With r2SCAN+rVV10, we obtain for SrCl2F8 (I422) a bulk modulus of 32 GPa.